DFT results

Formula & Symmetry & Case & Theory & Remark & Isotropic hyperfine coupling constant of ¹⁷⁷Hf [MHz] & ¹⁷⁷Hf dipolar HFC A$_{dip}$ (A∥ = A$_{iso}$ + 2A_dip) [MHz] \\
\hline
m-HfO$_2$ & - & Hf-site Sc paired with Hf-site W, charge +2, spin 1/2, about C1 symmetry, nucleus: Hf with 7 O at 2.03 to 2.20 Å, 2.14 Å from the atom with the most spin & r²SCAN on HSE06 geometries & the isotropic part lacks core polarization & -18.0 & -0.70 \\
HfZrO$_4$ & Pc & Hf-site Sc paired with H at an interstitial site, polar orthorhombic phase, Hf and Zr in alternate (001) planes, charge -1, spin 1/2, about C1 symmetry, nucleus: Hf with 7 O at 2.04 to 2.28 Å and 1 H at 2.42 Å, 3.36 Å from the atom with the most spin & HSE & hardly checked against measurements for such a metal; this charge is never the stable one; the isotropic part lacks core polarization & -10.4 & 1.31 \\